Simulation summary

Calculations on Cs5AuO2Se in P4/mmm with DSH yield a calculated maximum gap around the Fermi energy of 3.916 eV and a calculated highest occupied to lowest unoccupied eigenvalue gap of 3.916 eV.